1. VGa<sub>12</sub>Al<sub>6</sub> (R-3): r²SCAN electric field gradient V<sub>zz</sub> at V 0.94 ×10²¹ V/m², asymmetry parameter of the electric field gradient at V 0.00, modulus of the vanadium nuclear quadrupole coupling e²Qq/h 1.19 MHz, highest NQR transition frequency for V 0.254 MHz, electric field gradient V<sub>zz</sub> at Al -3.10 ×10²¹ V/m², asymmetry parameter of the electric field gradient at Al 0.58
2. CaCuSn2 (P21/m): r²SCAN electric field gradient V<sub>zz</sub> at Ca 0.92 ×10²¹ V/m², asymmetry parameter of the electric field gradient at Ca 0.92, modulus of the calcium nuclear quadrupole coupling e²Qq/h 0.906 MHz, highest NQR transition frequency for Ca 0.177 MHz, electric field gradient V<sub>zz</sub> at Cu -1.44 ×10²¹ V/m², asymmetry parameter of the electric field gradient at Cu 0.33